Computed values

Formula & Space group & Case & Method & Remark & out-of-plane strain normal to (0001) [%] \\
\hline
RuCo$_{3}$Si$_{4}$ & R3 & +2% equibiaxial strain in (0001) & GGA-PBEsol & - & -1.602 \\
ordered InAl$_{0.5}$Ga$_{0.5}$O$_{3}$ & R3 & -1% equibiaxial strain in (0001) & GGA-PBEsol & - & 0.830 \\
ordered MoSe$_{0.5}$Te$_{1.5}$ & P3m1 & -0.75% equibiaxial strain in (0001) & PBE+D3(BJ) & - & 0.343 \\
H$_{2}$CoO$_{2}$ & P$\bar{3}$m1 & +0.8% equibiaxial strain in (0001) & r2SCAN+rVV10 & - & -0.676 \\
AlBN$_{2}$ & R3m & -2% equibiaxial strain in (0001) & r²SCAN & - & 0.572 \\
AlBNP & P3m1 & -1% equibiaxial strain in (0001) & GGA-PBE & - & 0.287 \\
TaV4WC6 & P-6 & +1.6% biaxial strain in the (0001) plane & r²SCAN & - & -0.669 \\
Ge$_{2}$BiGaTe$_{5}$ & P3m1 & -1.5% equibiaxial strain in (0001) & rev-vdW-DF2 & - & 1.410 \\
Cu2InGaO4 & P-3m1 & +1.2% biaxial strain in the (0001) plane & GGA-PBE & - & -0.649 \\
Mo$_{4}$Cr$_{4}$CN$_{7}$ & P3m1 & +2% equibiaxial strain in (0001) & GGA-PBE & doubtful & -0.994 \\
TiFe$_{3}$O$_{6}$ & R3 & +2% equibiaxial strain in (0001) & GGA-PBE & - & -1.904 \\
CaZn$_{2}$Sb$_{2}$ & P$\bar{3}$m1 & -1.5% equibiaxial strain in (0001) & LDA & - & 1.185 \\
NiTiCl6 & R3 & +1.5% biaxial strain in the (0001) plane & rev-vdW-DF2 & - & -0.570 \\
TiVO3 & R-3 & +2% biaxial strain in the (0001) plane & GGA-PBE & not the ground state & -2.108 \\
CdHgAsI & R3m & -2% equibiaxial strain in (0001) & LDA & - & 1.357 \\
ordered Mg$_{0.5}$Zn$_{0.5}$O & R3m & +2.4% equibiaxial strain in (0001) & r²SCAN & - & -1.698 \\
MoSeTe & P6$_{3}$mc & +0.8% equibiaxial strain in (0001) & PBE+D3(BJ) & - & -0.342 \\
SiO2 & P6422 & -1.6% biaxial strain in the (0001) plane & r²SCAN & - & 1.871 \\
CdPbSSe & R3m & +1.6% equibiaxial strain in (0001) & GGA-PBEsol & - & -1.796 \\
alpha-GaPO$_{4}$ & - & -0.75% equibiaxial strain in (0001) & GGA-PBE & - & 0.379 \\
ordered Ge$_{0.25}$Si$_{0.75}$O$_{2}$ & P3 & -1.2% equibiaxial strain in (0001) & GGA-PBEsol & - & 0.300 \\
Ba$_{6}$GeN$_{2}$Te & P$\bar{6}$m2 & +1% equibiaxial strain in (0001) & GGA-PBE & - & -0.138 \\
Sc$_{6}$InN$_{7}$ & R$\bar{3}$m & -2% equibiaxial strain in (0001) & GGA-PBEsol & - & 0.982 \\
Zn$_{3}$Ga$_{2}$O$_{6}$ & R3m & -1% equibiaxial strain in (0001) & GGA-PBE & - & 0.751 \\